Simulation summary

Nb-Ni compound NbNi3 (Pmmn), (100) surface, 6.3 Å film by r²SCAN+rVV10 → density of states within about 0.2 eV of the Fermi energy 0.457 states/eV per atom
cobalt iridium silicide CoIrSi4 (P4/mmm), (101) surface, 9.6 Å film by vdW-DF → density of states within about 0.2 eV of the Fermi energy 0.517 states/eV per atom
niobium selenide NbSe2 (P63/mmc), nanosheet, 5 layers by r²SCAN+rVV10 → density of states within about 0.2 eV of the Fermi energy 0.831 states/eV per atom
Cu-Sn compound CuSn4 (Ccce) by PBEsol → density of states within about 0.2 eV of the Fermi energy 0.451 states/eV per atom
Cs4PBr (R-3m) by PBE (remark: doubtful) → density of states within about 0.2 eV of the Fermi energy 0.144 states/eV per atom
Ni-Cu-Sn compound Ni2CuSn (Ama2), (100) surface, 8.6 Å film by RPBE → density of states within about 0.2 eV of the Fermi energy 0.731 states/eV per atom
InBi, (100) film, about 12 Å thick, with P for the outermost Bi by PBEsol (remark: doubtful) → density of states within about 0.2 eV of the Fermi energy 0.251 states/eV per atom
magnesium antimonide Mg2Sb3 (P-3m1), (11-20) surface, 7.2 Å film by PBE+D3(BJ) → density of states within about 0.2 eV of the Fermi energy 0.442 states/eV per atom
Fe-Co-Pt compound FeCoPt (Imm2), (100) surface, 6.6 Å film by RPBE → density of states within about 0.2 eV of the Fermi energy 1.000 states/eV per atom, spin polarization near the Fermi level -57.90 %, max. atomic spin moment ms 2.957 μB
palladium nickel germanide PdNiGe (P4/nmm) by rev-vdW-DF2 → density of states within about 0.2 eV of the Fermi energy 0.177 states/eV per atom
VAsBr (P3m1) by MS2 → density of states within about 0.2 eV of the Fermi energy 0.357 states/eV per atom, Fermi velocity averaged over the Fermi surface 1.431 10⁵ m/s, spin polarization near the Fermi level 64.24 %, max. atomic spin moment ms 1.041 μB
HfZrS3Te (Cm), nanosheet, 5 layers by rVV10 → density of states within about 0.2 eV of the Fermi energy 0.116 states/eV per atom
bcc Fe (Im-3m), (110) surface, 9.9 Å film by RPBE → density of states within about 0.2 eV of the Fermi energy 1.148 states/eV per atom, spin polarization near the Fermi level 18.25 %, max. atomic spin moment ms 2.519 μB
L12 TaCo3 (Pm-3m), (111) surface, 6.2 Å film by r2SCAN → density of states within about 0.2 eV of the Fermi energy 1.319 states/eV per atom
delta-AuSn (10-10) surface, 15.0 Å film by r2SCAN → density of states within about 0.2 eV of the Fermi energy 0.422 states/eV per atom
tin hydride Sn3H, nanosheet by RPBE → density of states within about 0.2 eV of the Fermi energy 0.026 states/eV per atom
calcium copper phosphide CaCuP (P63/mmc) by PBE (remark: doubtful) → density of states within about 0.2 eV of the Fermi energy 0.073 states/eV per atom
Pt2Mo-type VNi2 (100) surface, 3.7 Å film by PBEsol → density of states within about 0.2 eV of the Fermi energy 1.533 states/eV per atom
Mg-In compound Mg5In (P-62m) by PBE (remark: doubtful) → density of states within about 0.2 eV of the Fermi energy 0.447 states/eV per atom
zirconium titanium germanide ZrTiGe2 (P-6m2) by LDA → density of states within about 0.2 eV of the Fermi energy 0.229 states/eV per atom, Fermi velocity averaged over the Fermi surface 3.703 10⁵ m/s
La-Co-Ni compound La2CoNi (R3m), (11-20) surface, 4.0 Å film by PBE (remark: doubtful: the cell's symmetry or starting geometry may have kept it from a lower structure) → density of states within about 0.2 eV of the Fermi energy 1.235 states/eV per atom
delta-TiH2 (Fm-3m) by PBE → density of states within about 0.2 eV of the Fermi energy 0.582 states/eV per atom, Fermi velocity averaged over the Fermi surface 1.897 10⁵ m/s
molybdenum arsenide MoAs2 (I4/mmm) by LDA → density of states within about 0.2 eV of the Fermi energy 0.683 states/eV per atom, Fermi velocity averaged over the Fermi surface 5.585 10⁵ m/s
Sn3Si2CGe4 (100) surface (Imm2), 8.0 Å film by PBEsol → density of states within about 0.2 eV of the Fermi energy 0.405 states/eV per atom